DFT results

Within r2SCAN+rVV10, the Se3 Sn2 Sr1 (001) surface in Immm, No. 71 (outermost layer SnSe, subsurface SrSe, from the bulk band edges) is found to have a CBM depth below vacuum of 4.52 eV. A Br vacancy in Br1 H1 O1 Rb2 in P21/m, No. 11 was studied in DD-RSH-CAM, where its E(0/+1) - E_VBM equals 5.87 eV, its E_CBM - E(0/+1) equals 1.78 eV, its E(-1/0) - E_VBM equals 7.22 eV and its E_CBM - E(-1/0) equals 0.43 eV. A Sc-on-Zr substitution adjacent to a Si-on-Zr substitution in monoclinic zirconium dioxide in P21/c, No. 14 was studied in HSE06 (remark: some electrons of Sc_Zr–Si_Zr(-3) may be the host's own; some electrons of Si_Zr(-2) may be the host's own), where its complex binding energy (Sc(Zr)^{-1} + Si(Zr)^{-2} → (Sc(Zr)–Si(Zr))^{-3}, energy cost of separating the pair) equals -0.12 eV. Within r2SCAN+rVV10, Hf1 Pa1 Se4 in C2/m, No. 12 is found to have an absolute value of the spin moment μ_S at the Pa site (SOC included) of 0.80 μB. Within r2SCAN+rVV10, a configurationally random alloy of MgxZn1−xTe (x = 0.622) in F-43m, No. 216 is found to have a formation enthalpy of -0.83 eV atom⁻¹. Within r2SCAN, chalcopyrite copper iron sulfide is found to have a formation enthalpy of -0.54 eV atom⁻¹. Measurements on CuFeS2 (I-42d) find a formation enthalpy of -190.4 kJ/mol (tetragonal, 298 K). Li on Zn's site next to interstitial F in InGaZnO4 in P2/m (an ordered alloy) was studied in PBE0 (remark: Li_Zn–F_i(0) can rearrange into a lower defect; Li_Zn–F_i can rearrange into a lower defect), where its E(0/+1) - E_VBM equals 0.63 eV and its E(-1/0) - E_VBM equals 1.33 eV. the spinel Dy2CdS4 (111) surface (outermost layer a half layer of Dy, subsurface Cd, from the bulk band edges) was studied in r2SCAN+rVV10 (remark: 4f levels left out), where its CBM depth below vacuum equals 3.51 eV. A Be-on-Ga substitution adjacent to a Sn-on-Ga substitution in beta-gallium(III) oxide in C2/m, No. 12 was studied in HSE06, where its total magnetic moment in charge state +1 equals 1 μB and its total magnetic moment in charge state 0 equals 0 μB. Within r2SCAN+rVV10 with HSE06 band edges, Se on Cd's site in Cd4BeSe5 in I-4 (in the growth that favours it most) (remark: further charges may be stable) is found to have a defect formation energy E^f for a mid-gap Fermi level of 1.39 eV. Within DD-RSH-CAM, H at an interstitial site in Bi12SiO20 (bismuth silicon oxide) in I23, No. 197 is found to have an E(-1/+1) - E_VBM of 3.49 eV and an E_CBM - E(-1/+1) of 0.78 eV. Within r2SCAN with HSE06 band edges, Pt at an interstitial site in B-tantala (in the growth that favours it most) (remark: further charges may be stable) is found to have a defect formation energy of the +5 charge state for E_F at the valence band edge of -7.23 eV, a defect formation energy of the +4 charge state for E_F at the valence band edge of -6.83 eV, a defect formation energy of the +3 charge state for E_F at the valence band edge of -4.22 eV, a defect formation energy of the +2 charge state for E_F at the valence band edge of -1.92 eV and a defect formation energy of the 0 charge state for E_F at the valence band edge of 3.60 eV.